[r2SCAN] Ag2HP3O9 [P-1]: E_form = -1.8 eV per atom
[r2SCAN] cesium fluoborate [#62]: avg. Bader charge (Cs) = 0.96 e, avg. Bader charge (B) = 2.52 e, avg. Bader charge (F) = -0.87 e
[r2SCAN] LaNb2Ga4 [I4/mmm]: E_form = -0.5 eV per atom
[r2SCAN] Ga₂Mg₆Pd [#189] (remark: metallic, and in good metals electrons carry most of the heat): Pugh's ductility index (B/G) = 1.88, longitudinal sound velocity = 4.99 km/s, shear sound velocity = 2.79 km/s, mean sound speed = 3.10 km/s, TD = 346 K, minimum lattice thermal conductivity = 0.82 W/mK
[r2SCAN+rVV10] CuC₅O₂N₂H₃Br [#26]: ε2^inter(3 eV) = 0.82, ε2^inter(5 eV) = 2.5
[r2SCAN] GeHfSc [#129]: Sc 3d PDOS per atom integrated over occupied states = 1.7, centre of gravity of the occupied Sc 3d states with respect to the Fermi energy = -1.75 eV, Hf 5d PDOS per atom integrated over occupied states = 3.2, centre of gravity of the occupied Hf 5d states with respect to the Fermi energy = -1.76 eV, Ge 4s PDOS per atom integrated over occupied states = 1.4, centre of gravity of the occupied Ge 4s states with respect to the Fermi energy = -8.78 eV
[r2SCAN] As₂BiPd₇ [#139]: D(EF) with spin-orbit interaction = 0.53 per eV per atom
[r2SCAN+U] AlF₆FeTl [#5]: E_form = -3.0 eV per atom
[r2SCAN+U] BaCoNpO₆ [#149]: average QTAIM atomic volume of Ba = 26.1 Å^3, average QTAIM atomic volume of Co = 7.3 Å^3, average QTAIM atomic volume of Np = 13.4 Å^3, average QTAIM atomic volume of O = 14.9 Å^3
[HSE06] ClO₄PSr₂ [#57]: theoretical minimum direct band gap = 6.90 eV, theoretical band gap with SOC = 6.78 eV
[r2SCAN] C₂NTi₈ [#12] (remark: metallic, and in good metals electrons carry most of the heat): Pugh's ductility index (B/G) = 1.79, longitudinal sound velocity = 7.84 km/s, shear sound velocity = 4.43 km/s, mean sound speed = 4.93 km/s, TD = 611 K, minimum lattice thermal conductivity = 1.6 W/mK
[r2SCAN+U] LiV3O(PO4)3 [P21/m]: nearest-neighbour P–O distance = 1.50 Å, nearest-neighbour V–O distance = 1.77 Å, nearest-neighbour Li–O distance = 1.92 Å
[r2SCAN] Sc3Ni2CuZn3 [P-62m]: CIE L* = 80, redness (a*) = -2, CIELAB b* = 1, colour coordinate C* (CIELAB) = 2
[r2SCAN+rVV10] Bi₃K₃SnTe₈ [#166]: K 3p PDOS per atom integrated over occupied states = 6.0, occupied K 3p band center relative to the valence band maximum = -13.81 eV, Bi 6s PDOS per atom integrated over occupied states = 2.0, occupied Bi 6s band center relative to the valence band maximum = -10.20 eV, Bi 6p PDOS per atom integrated over occupied states = 2.5, Sn 5s PDOS per atom integrated over occupied states = 1.4
[r2SCAN+rVV10] C₁₀H₁₇ON [#1]: E_form = -0.2 eV per atom
[r2SCAN] CaCu₁₇Mg [#160]: partial DOS of Ca 3d states at EF per eV and Ca atom = 0.27, partial DOS of Cu 3d states at EF per eV and Cu atom = 0.093
[r2SCAN] AgAu₂F₈ [#14]: stiffness coefficient c11 = 29.9 GPa, stiffness coefficient c12 = 13.3 GPa, stiffness coefficient c13 = 16.3 GPa, stiffness coefficient c22 = 46.5 GPa, stiffness coefficient c23 = 16.5 GPa, stiffness coefficient c33 = 56.5 GPa
[r2SCAN shifted to the HSE06 gap] NaSb₂F₇·H₂O [#14]: long-wavelength limit of the optical refractive index n∞ = 1.62, ion-clamped dielectric constant = 2.62, refractive index at 589 nm = 1.64, static electronic birefringence = 0.041, 589 nm birefringence = 0.046, constringence = 39
[r2SCAN] In₄La₃Mg₄ [#71]: bulk resistivity times mean free path along the axis where the product is largest = 69.4 ×10⁻¹⁶ Ω m²
[r2SCAN] Al₆Ga₂Zr [#12]: partial DOS of Zr 4d states at EF per eV and Zr atom = 0.87, partial DOS of Ga 4s states at EF per eV and Ga atom = 0.045, partial DOS of Ga 4p states at EF per eV and Ga atom = 0.20, partial DOS of Al 3p states at EF per eV and Al atom = 0.19
[r2SCAN+rVV10] C₄H₁₄N₂O₆P₂Zn₂ [#14]: theoretical band gap = 5.7 eV
[r2SCAN] Ag₅AuMg₆ [#65]: stiffness coefficient c44 = 54.6 GPa, stiffness coefficient c55 = 54.0 GPa, stiffness coefficient c66 = 12.4 GPa
[r2SCAN] Li2PtGa2 [R-3m]: CIE L* = 82, redness (a*) = -2, CIELAB b* = 14, colour coordinate C* (CIELAB) = 14
[r2SCAN+U+rVV10] HgNi5Br12 [C2/m]: theoretical band gap with SOC = 2.21 eV